Computed values

r²SCAN+rVV10 predicts that the reaction GeH3SiH3(g) → GeH2SiH3* + H* (dissociative adsorption) at two bonded surface atoms (bare Si and bare Si) on otherwise H-covered Si(110) (1.25 nm² cell) has a Δμ⊥ per cell (TS minus unreacted surface, positive toward vacuum) of 0.39 e Å, a Hirshfeld net atomic charge of the reacting germanium in the activated complex of 0.27 e, a Hirshfeld net atomic charge of the reacting hydrogen in the activated complex of -0.06 e and a change in the cell's outward dipole (with the products adsorbed, from the surface before the step) of 0.04 e Å.
r²SCAN+rVV10 gives the etch step (*O)3Si(CF3) + HCl(g) → (*O)2SiCl(CF3) + *OH (HCl breaking the Si-O back bond) on hydroxylated (101) face of α-cristobalite (SiO₂) bearing 4.9 Q³ silanols per nm² (in-plane cell area of 1.63 nm²) a change Δp in the outward component of the cell's electric dipole moment from the starting surface to the final state with products adsorbed of 0.05 e Å.
r²SCAN+rVV10 gives the etch step (*Ge)2(*SiH)GeH + Cl(g) → (*Ge)2(*SiH)Ge• + HCl(g) (Cl• taking H) on (100)-oriented Si₀.₅Ge₀.₅ with a 2×1 surface whose dimer atoms each carry one H (in-plane cell area of 1.22 nm²) (remark: one random arrangement of the alloy) a Δμ per cell along the outward normal (final minus initial surface, any gaseous product removed) of -0.02 e Å.